DFT results

1. SmNi4P2 (space group Pnnm): DFT-LDA compression modulus 194 GPa
2. CuPd3La4 (space group #25): r²SCAN magnetization M 0.00 μB per atom
3. AlBH4 (space group #216): r2SCAN+rVV10 magnetization M 0.00 μB per atom
4. Ga2Mg4N (space group #141): r²SCAN theoretical energy band gap 0.00 eV
5. ZnFe9 (space group #65): r²SCAN formation energy per atom 0.00 eV per atom
6. (01-12)-oriented Zr4U3P8 surface (space group #166): r²SCAN E_surf 0.93 J/m²
7. Zn3MgTeS3 (space group #36): r2SCAN+rVV10 elastic shear modulus 27 GPa, elastic modulus 72 GPa
8. Ni2AsTe (space group #187): r²SCAN magnetization M 0.00 μB per atom